DFT results

Si7C (#156), +0.8% strain applied along the [11-20] axis by r2SCAN meta-GGA -> DOS at the Fermi level 0.055 states/eV per atom
LaYPt4Ga4 (P4mm), -2% biaxial strain in the (001) plane by r2SCAN meta-GGA (remark: doubtful) -> DOS at the Fermi level 0.577 states/eV per atom
NiSiN2 (#156) by r2SCAN meta-GGA -> DOS at the Fermi level 0.547 states/eV per atom, mean carrier speed at the Fermi energy 2.680 10⁵ m/s
NbZrCN (#123), -1% strain applied along the [100] axis by DFT (PBEsol) -> DOS at the Fermi level 0.351 states/eV per atom, mean carrier speed at the Fermi energy 7.900 10⁵ m/s, E(ε) − E(0) 1.605 meV per atom, longitudinal stress in uniaxial tension (+) or compression (−) -4.422 GPa
Al2PBi (R-3m), -1.2% biaxial strain in the (0001) plane by DFT (PBE) -> DOS at the Fermi level 0.405 states/eV per atom, mean carrier speed at the Fermi energy 10.33 10⁵ m/s
SiSn (P3m1) by BLYP -> DOS at the Fermi level 0.157 states/eV per atom
PtRu2GaAl2 (Cmmm), at 7.5 GPa by PBE+SOC -> DOS at the Fermi level 0.212 states/eV per atom
IrPd3 (#187), at 4 gigapascals by SCAN -> DOS at the Fermi level 1.639 states/eV per atom
B1 HfC by PBE+SOC -> DOS at the Fermi level 0.133 states/eV per atom
ScGe2InTe5 (#156) by r2SCAN+rVV10 -> DOS at the Fermi level 0.100 states/eV per atom
W (#229) by DFT-LDA -> DOS at the Fermi level 0.476 states/eV per atom, mean carrier speed at the Fermi energy 8.092 10⁵ m/s
RuO2 (P42/mnm) by DFT-LDA -> DOS at the Fermi level 0.572 states/eV per atom